At the r²SCAN level, Ag substituting for Pd (site 2 of 3) in PtPd5 (P-6m2) (1 in 45) shows a density of states within about 0.4 eV of the Fermi energy of 1.741 states/eV per atom.
At the r²SCAN+D3(BJ) level, the point defect Pd_Mg⁰ in tetragonal Mg₂TiPd₉ (No. 123) (supercell of 48 atoms) shows a density of states within about 0.4 eV of the Fermi energy of 0.780 states/eV per atom.
According to MS1, monoclinic Ta₄MoS₃Se₇ (No. 8) has a density of states within about 0.4 eV of the Fermi energy of 0.526 states/eV per atom.
According to HSE, the point defect Va_Mo⁰ in tetragonal MoRu₂Si (No. 123) (supercell of 32 atoms) has a density of states within about 0.4 eV of the Fermi energy of 0.383 states/eV per atom.